DFT results

According to r2SCAN, AuSn in #139 has a nearest-neighbour Au–Au distance of 2.79 Å and an Au–Sn nearest-neighbor distance of 2.80 Å.
According to r2SCAN, YSc2Ni in #63 has a Sc–Ni nearest-neighbor distance of 2.60 Å and an Y–Ni nearest-neighbor distance of 2.81 Å.
According to r2SCAN, NaCuSnS3 in P21/m has a Cu–S nearest-neighbor distance of 2.28 Å, a Sn–S nearest-neighbor distance of 2.52 Å and a Na–S nearest-neighbor distance of 2.78 Å.
At the r2SCAN level, CeIrAlH2 in #194 shows an Ir–H nearest-neighbor distance of 1.68 Å, an Al–H nearest-neighbor distance of 2.49 Å and a Ce–H nearest-neighbor distance of 2.57 Å.
At the r2SCAN level, wurtzite-derived manganese germanium nitride shows a Ge–N nearest-neighbor distance of 1.85 Å and a Mn–N nearest-neighbor distance of 2.09 Å.
According to r2SCAN, Y6Ni2Ag in Immm has a nearest-neighbour Ni–Ni distance of 2.32 Å, an Y–Ni nearest-neighbor distance of 2.74 Å and an Y–Ag nearest-neighbor distance of 3.00 Å.
According to r2SCAN, IrCu5Ga2 in Pbam has a nearest-neighbour Cu–Cu distance of 2.52 Å, a Cu–Ga nearest-neighbor distance of 2.55 Å and an Ir–Ga nearest-neighbor distance of 2.56 Å.
According to r2SCAN, Ca2FeN2 in #62 has a Fe–N nearest-neighbor distance of 1.83 Å and a Ca–N nearest-neighbor distance of 2.28 Å.
According to r2SCAN, V5Si3B in #193 has a V–B nearest-neighbor distance of 2.14 Å, a nearest-neighbour V–V distance of 2.40 Å and a V–Si nearest-neighbor distance of 2.49 Å.
At the r2SCAN+rVV10 level, Ce2SeBr2 in #166 shows a Ce–Se nearest-neighbor distance of 2.95 Å and a Ce–Br nearest-neighbor distance of 3.05 Å.
According to r2SCAN+rVV10, AgNpBr6 in #12 has an Ag–Br nearest-neighbor distance of 2.65 Å and a Np–Br nearest-neighbor distance of 2.68 Å.
According to r2SCAN+U, Sr2CuPdO4 in #123 has a Cu–O nearest-neighbor distance of 1.94 Å, a Pd–O nearest-neighbor distance of 2.04 Å and a Sr–O nearest-neighbor distance of 2.63 Å.
According to r2SCAN+rVV10, Rb2ErPuTe4 in #10 has an Er–Te nearest-neighbor distance of 3.07 Å, a Pu–Te nearest-neighbor distance of 3.15 Å and a Rb–Te nearest-neighbor distance of 3.59 Å.
According to r2SCAN+rVV10, barium sulfide in #194 has a Ba–S nearest-neighbor distance of 3.18 Å.
According to r2SCAN+U, YbV4O8 in #14 has a V–O nearest-neighbor distance of 1.91 Å and an Yb–O nearest-neighbor distance of 2.29 Å.
According to r2SCAN+rVV10, Zr2PI2 in #164 has a Zr–P nearest-neighbor distance of 2.58 Å and a Zr–I nearest-neighbor distance of 3.04 Å.
At the r2SCAN+rVV10 level, Pu3I7Cl in #156 shows a Pu–Cl nearest-neighbor distance of 2.84 Å and a Pu–I nearest-neighbor distance of 3.11 Å.
At the r2SCAN level, GdMnSi in P4/nmm shows a Mn–Si nearest-neighbor distance of 2.55 Å and a Gd–Si nearest-neighbor distance of 3.00 Å.
According to r2SCAN+rVV10, K3ZnIn3Br8 in R-3m has a Zn–Br nearest-neighbor distance of 2.66 Å, a K–Br nearest-neighbor distance of 3.20 Å and an In–Br nearest-neighbor distance of 3.26 Å.
At the r2SCAN+rVV10 level, GdHoH2I4 in #187 shows a Gd–H nearest-neighbor distance of 2.30 Å, a Ho–H nearest-neighbor distance of 2.30 Å, a Ho–I nearest-neighbor distance of 3.11 Å and a Gd–I nearest-neighbor distance of 3.14 Å.
At the r2SCAN level, HfFeCoSi2 in #119 shows a Co–Si nearest-neighbor distance of 2.21 Å, a Fe–Si nearest-neighbor distance of 2.21 Å and a Hf–Si nearest-neighbor distance of 2.91 Å.
At the r2SCAN level, Hf2RhCu in #123 shows a Hf–Cu nearest-neighbor distance of 2.80 Å and a Hf–Rh nearest-neighbor distance of 2.81 Å.
According to r2SCAN+rVV10, ordered Rb0.5K0.5MgBi in #99 has a Mg–Bi nearest-neighbor distance of 2.99 Å, a K–Bi nearest-neighbor distance of 3.68 Å and a Rb–Bi nearest-neighbor distance of 3.72 Å.
According to r2SCAN+U+rVV10, Co5(TeO3)4Br2 in #15 has a Te–O nearest-neighbor distance of 1.84 Å, a Co–O nearest-neighbor distance of 2.01 Å and a Co–Br nearest-neighbor distance of 2.63 Å.